First-principles data

Q: What does HISS give for an O vacancy with added NH near the interface of SiO2 on the polar faces of 4H-SiC (0.7 Å into the amorphous SiO2 from interface 2, the C face, (000-1), of 4H-SiC against SiO2) (remark: one site in one model; shallow levels aren't counted)?
A: The stable charge with the Fermi level at the VBM of 4H-SiC is 1 e and the stable charge with the Fermi level at the CBM of 4H-SiC is 0.00 e.